Sc6Te3Se2S [C2/m, No. 12]
functional: r2SCAN meta-GGA
interband contribution to ε_2 at 0.5 eV: 41
interband contribution to ε_2 at 0.75 eV: 34
interband contribution to ε_2 at 1 eV: 23
interband contribution to ε_2 at 1.25 eV: 22
interband contribution to ε_2 at 1.5 eV: 19
interband contribution to ε_2 at 2 eV: 8.1

YAu2Zn2Ga [P-3m1, No. 164]
functional: r2SCAN meta-GGA
interband contribution to ε_2 at 0.5 eV: 77
interband contribution to ε_2 at 0.75 eV: 84
interband contribution to ε_2 at 1 eV: 59
interband contribution to ε_2 at 1.25 eV: 34
interband contribution to ε_2 at 1.5 eV: 22
interband contribution to ε_2 at 2 eV: 21

NdZnIn [P63/mmc, No. 194]
functional: r2SCAN meta-GGA
interband contribution to ε_2 at 3 eV: 14
interband contribution to ε_2 at 5 eV: 7.7

Ca5Bi3O12 [P-62m, No. 189]
functional: r2SCAN meta-GGA
interband contribution to ε_2 at 3 eV: 2.4
interband contribution to ε_2 at 5 eV: 0.66